r2SCAN meta-GGA gives HfKTe₂ (R3̄m, No. 166) a net magnetic moment μ of 0.00 μ_B/atom. r2SCAN's bands fitted to HSE06's (with spin-orbit coupling) gives Be₂HgTe₃ (Fdd2, No. 43) (temperature: 900, bands: hse06, carriers: holes, doping: 19) a band-gap energy of the bands employed, from HSE06 with spin-orbit coupling (SOC) of 1.85 eV. r2SCAN meta-GGA predicts that IrVGe (F4̄3m, No. 216) has a volumetric mass density of 10.77 g/cm3, a formation energy ΔEcp relative to the most competing phases of -110 meV atom⁻¹ and an energy of cohesion of 5.79 eV atom⁻¹. a learned potential, harmonic, on a structure that the potential relaxed and DFT didn't predicts that Al₂AgNa₅F₁₂ (R3, No. 146) has a lowest Γ-point optical phonon frequency from a machine-learned potential (negative if imaginary) of 57 cm^-1, a maximum phonon frequency at Γ from a machine-learned interatomic potential (no NAC) of 682 cm^-1, a minimum phonon frequency over cell-doubling q-points with a machine-learned interatomic potential (negative values denote imaginary frequencies) of 41 cm^-1, a largest imaginary phonon frequency from a machine-learning potential (given as negative, 0 if none) of 0 cm^-1, an upper limit of the phonon spectrum predicted by an ML potential of 687 cm^-1 and a ⟨ωph⟩ (ML potential) of 283 cm^-1. r2SCAN+U gives monoclinic Ti₃Bi₄O₁₂ a calculated minimum direct energy gap of 3.04 eV. r2SCAN meta-GGA predicts that MgSnN2 (Pna21) has a bulk elastic modulus of 133 GPa. a switching path (energies and Berry phases in r2SCAN+U) predicts that LiNbO3-type ScFeO₃ has an intrinsic coercive field of 32.7 MV/cm. r2SCAN meta-GGA predicts that Ga₂Ni₃SbO₈ (R3̄m, No. 166) has a net magnetic moment μ of 0.00 μ_B/atom. r2SCAN meta-GGA gives Ca₂C₁₂HF (P6̄m2, No. 187) a calculated band gap of 0.00 eV. r2SCAN meta-GGA gives Be₃SiO₅ (P2₁, No. 4) a calculated band gap of 7.15 eV. HSE06 hybrid DFT predicts that OsFePb₂O₆ (R3, No. 146) has a formation enthalpy of -1.17 eV atom⁻¹. Boltzmann equation in r2SCAN+U gives CuSeO3 (Pbca) (temperature: 300) a mean fractional phonon linewidth ⟨Γ/ω⟩ at room temperature from r²SCAN+U of 2.4 % and a fraction of the lattice thermal conductivity from wave-like tunneling at room temperature in r2SCAN with a Hubbard U correction of 10 %. r2SCAN meta-GGA gives BaLaY3Si3O13 (P63) a shear modulus of 64 GPa and a Young's modulus E of 165 GPa. r2SCAN+U predicts that Ti₂Cu₃LiO₆ (C2/m, No. 12) has an average volume per atom of 11.1 Å³/atom. AMSET (on HSE06's bands) predicts that InZnCsAs₂ (I4̄m2, No. 119) has an electron mobility (μe) in the PD of 66.5 cm² V⁻¹ s⁻¹ and a hole mobility in the photodiode of 20.0 cm² V⁻¹ s⁻¹. MPB, on r2SCAN with the gap of HSE06 gives Ba2Bi2TiNb2O12 (Fmm2) a minimum center-to-center spacing of two waveguides at a wavelength of 450 nm of 593 nm.